1. Hf6RuTeSe [P-6]: DFT-LDA (remark: doubtful: it includes the strain energy of another functional's geometry) E_form -0.59 eV/atom
2. MnCr2SnO6 [R3]: DFT (r2SCAN) E_form -2.14 eV/atom
3. CsAuS2O8 [P-1]: MACE-MPA-0 (machine-learned potential) E_form -1.41 eV/atom
4. URhIn [P-62m]: PET-OMat-S (machine-learned potential) (remark: doubtful: it relaxed to a cell whose proportions differ from the given one's by over 8%) E_form -0.31 eV/atom
5. lanthanum yttrium oxide [P3m1]: DFT (r2SCAN) E_form -3.79 eV/atom
6. MnIr2 [Cmcm]: DFT-LDA (remark: not the ground state; doubtful: it includes the strain energy of another functional's geometry) E_form -0.14 eV/atom
7. Zr3S4Te2 [P3m1]: MACE-MPA-0 (machine-learned potential) (remark: doubtful: it includes the strain energy of another functional's geometry) E_form -1.31 eV/atom
8. MnPt3Pd [Imm2]: DFT (r2SCAN) (remark: not the ground state; doubtful: it includes the strain energy of another functional's geometry) E_form -0.29 eV/atom
9. Ga3In2SbN3As3 [P31m]: DFT-LDA (remark: doubtful: it includes the strain energy of another functional's geometry) E_form -0.05 eV/atom
10. NbRe [Cmmm]: MS2 E_form -0.12 eV/atom
11. GeTi4S7Se3 [P3m1]: r2SCAN+rVV10 E_form -1.26 eV/atom
12. PbBeZn2S4 [P3m1]: hybrid DFT (HSE06) E_form -0.73 eV/atom
13. Ti8Pt [I4/mmm]: DFT (r2SCAN) E_form -0.20 eV/atom
14. HfTi3O8 [R-3m]: DFT (PBEsol) E_form -3.02 eV/atom
15. Ti6NiAs2 [P-62m]: hybrid DFT (HSE06) E_form -0.76 eV/atom
16. zinc-blende SnGe: AM05 (remark: doubtful: it includes the strain energy of another functional's geometry) E_form 0.03 eV/atom